Simulation summary

Calculations on monoclinic AgCuO$_{2}$ (space group P2$_{1}$/c, no. 14) with PBEsol+DMFT yield a largest local d moment surviving at long times in the paramagnet of 0.080 μ_B, a largest instantaneous d-electron local moment of 0.803 μ_B and a quasiparticle mass renormalisation of 1.097.